Computed values

Crystal & Case & Method & Remark & Kinetic energy of SiF(NH2)2 along the surface normal at t = 10.3 fs [eV] & Kinetic energy of SiF(NH2)2 along the surface normal at t = 20.78 fs [eV] & Kinetic energy of SiF(NH2)2 along the surface normal at t = 32.55 fs [eV] & Kinetic energy of SiF(NH2)2 along the surface normal at t = 47.55 fs [eV] & Kinetic energy of SiF(NH2)2 along the surface normal at t = 65.55 fs [eV] & Kinetic energy of SiF(NH2)2 along the surface normal at t = 91.05 fs [eV] \\
\hline
reconstructed NH2,NH-terminated amorphous Si3N4 after addition of HF at 5.2 per nm² & recoil ejection of SiF(NH2)2 from the surface, 11.61 eV center-of-mass recoil of SiF(NH2)2 along the outward normal, with its Si atom 1.87 Å below the highest atom and 1 Si-N bond to the substrate, cell area 1.16 nm², T = 0 K, one trajectory & r2SCAN molecular dynamics & a learned potential made the glass & 10.10 & 7.94 & 5.87 & 3.84 & 2.26 & 1.35 \\